DFT results

PET-OMat-S (machine-learned potential) gives AlBAsSb in Pmm2 (+4.5% uniaxial strain along [001], other dimensions held) an energy relative to the unstrained structure of 17.18 meV per atom and a stress along the uniaxial loading direction (positive for tension) of 5.575 GPa. DFT-LDA predicts that In4BAs2PSb2 in Cm ((001) plane strained biaxially by -2.4%, remaining dimensions unchanged) has an energy relative to the unstrained structure of 14.31 meV per atom and an average in-plane stress (tensile positive) of -3.895 GPa. SevenNet-0+D3(BJ) (machine-learned potential) predicts that Li2H4O2BrI in Pmm2 (-1% [001] uniaxial strain) has an energy relative to the unstrained structure of 0.134 meV per atom and a stress along the uniaxial loading direction (positive for tension) of -0.316 GPa. r2SCAN-L gives Cu2LaMg in Fm-3m ((111)-plane biaxial strain: +3.6%) (remark: doubtful) an energy relative to the unstrained structure of 5.525 meV per atom.